Simulation summary

When Zr3Sc3Ru2Pd4 (space group I4/mmm) (+1.6% biaxial strain in the (110) plane, other dimensions held) is calculated with TM, the theoretical E_gap is 0.00 eV.